First-principles data

We ran PBE on H3CO–Si–O–Si–CH3 dimers at +1.5% strain and found that its combined strain and steric hindrance energy is 0.07 eV per dimer. We ran PBE on the +1% strained F-Si(O)-Si-H surface dimer and found that its combined strain and steric hindrance energy is 0.85 eV per dimer and its IP is 5.69 eV.